compound  system  method  remark  result
In-Ga-Zn oxide (amorphous, 2:1:2 metal atomic ratio)  O atom (bonded to 1 In and 3 Zn at 1.98 to 2.46 Å), no defects, quench #7  LAK on r2SCAN geometries  such values missed their lab check; a learned potential made the glass  quadrupole coupling C_Q of ¹⁷O 3.85 MHz
AlCp adsorbed on Al/Cu-terminated θ-CuAl2(101)  -  detailed balance with unit sticking on optB88-vdW//rev-vdW-DF2  the same calculation in rev-vdW-DF2 missed its lab check on binding energies  log10 of the desorption rate constant in s⁻¹ (200 °C) 0.0; log10 of the desorption rate constant in s⁻¹ (300 °C) 2.7; log10 of the desorption rate constant in s⁻¹ (400 °C) 4.6